First-principles data

* chalcopyrite ZnGeP2 (space group I-42d), (110) surface, 5.8 Å film: PBE calculated smallest direct gap 0.471 eV; vs lab value: bulk ZnGeP2 (I-42d): smallest direct gap = 2.39 eV (300 K, reflectance spectra)
* CrTiHfN3 (space group Imm2), (010) surface, 8.6 Å film: vdW-DF-cx work function 3.21 eV
* Cu2ZrP2 (space group P-3m1): PBEsol density of states within about 0.2 eV of the Fermi level 0.144 states/eV per atom
* GaBP2 (space group R3m): r2SCAN calculated band gap 0.71 eV